DFT results

crystal, space group, system, theory, remark, Np↑ − Np↓ in the atom's PAW sphere [electrons]
sapphire (aluminum(III) oxide), -, "O–Cl defect pair (O_i–Cl_O), charge 0, spin 1/2, about C1 symmetry, nucleus: O with 3 Al at 1.81 to 1.98 Å and 1 O at 1.86 Å, part of the defect, 1.86 Å from the atom with the most spin", HSE, this charge is never the stable one, 0.406
monoclinic HfO2, P21/c, "Zr on Hf's site next to interstitial O, charge -1, spin 1/2, about C1 symmetry, nucleus: O with 3 Hf at 2.05 to 2.10 Å, 4.44 Å from the atom with the most spin", HSE, this charge is never the stable one, 0.014
monoclinic zirconium(IV) oxide, No. 14, "Y–Ta defect pair (Y_Zr–Ta_Zr), charge +1, spin 1/2, about C1 symmetry, nucleus: O with 2 Zr at 2.17 to 2.19 Å and 1 Y at 2.36 Å, with the most spin", HSE, -, 0.657